When CoPd (space group #164) (3/3 superlattice) is calculated with PET-OMat-S (machine-learned potential), the mean atomic volume is 13 Å^3/atom.